{"formula": "Ag3CsS2", "sg": "C2/m", "xc": "a fit to the RPA's screening (on r2SCAN's bands)", "inverse range of the screening [Å⁻¹]": 1.28}
{"formula": "Ba2CdP2", "sg": "Cmc21", "xc": "a fit to the RPA's screening (on r2SCAN's bands)", "inverse range of the screening [Å⁻¹]": 1.19}
{"formula": "NaAlTe2", "sg": "I-42d", "xc": "a fit to the RPA's screening (on r2SCAN's bands)", "inverse range of the screening [Å⁻¹]": 1.08}
{"formula": "ZnCsP", "sg": "P63/mmc", "xc": "a fit to the RPA's screening (on r2SCAN's bands)", "inverse range of the screening [Å⁻¹]": 1.18}
{"formula": "AgSrSb", "sg": "P63/mmc", "xc": "a fit to the RPA's screening (on r2SCAN's bands)", "inverse range of the screening [Å⁻¹]": 1.21}
{"formula": "elpasolite AlNaRb2F6", "xc": "a fit to the RPA's screening (on r2SCAN's bands)", "inverse range of the screening [Å⁻¹]": 1.48}
{"formula": "InAlP2", "sg": "P1", "xc": "a fit to the RPA's screening (on r2SCAN's bands)", "inverse range of the screening [Å⁻¹]": 1.20}
{"formula": "Na6BiH2Cl", "sg": "Pmn21", "xc": "a fit to the RPA's screening (on r2SCAN's bands)", "inverse range of the screening [Å⁻¹]": 1.04}